First-principles data

An isolated sheet of Bi2Sb4Se3Te6 was studied in r2SCAN, where its ionization potential (IP) equals 5.30 eV.